4H-SiC (space group P63mc), interstitial Rh, 4H polytype, charge +3, atom: Si with 4 C at 1.76 to 2.01 Å and 1 Rh at 2.18 Å, 2.2 Å from the defect by r²SCAN => Bader charge of Si (ground state) 2.66 e, change in the Bader charge of Si (from the perfect crystal) -0.07 e